First-principles data

When rock-salt lead monoselenide (001) (Fm-3m) (18.3 Å film) is calculated with GGA-PBEsol, the surface energy is 0.24 J/m2.

When TaNb₂N₃ (010) (Amm2) (5.9 Å film) is calculated with MACE-MPA-0 (machine-learned potential), the surface energy is 2.46 J/m2.